First-principles data

At the r2SCAN level, an O atom (neighbours Zn at 1.89 Å (which has 4 O), Zn at 1.94 Å (4 O), Zn at 2.12 Å (5 O), In at 2.14 Å (5 O)) in amorphous InGaZnO4 (cooled at 270 K/ps) (defect-free, quenched sample 4) (remark: not checked against measurements; a learned potential made the glass) shows a ΔE_B(O 1s, initial state) with respect to the pristine-film O average of -0.34 eV.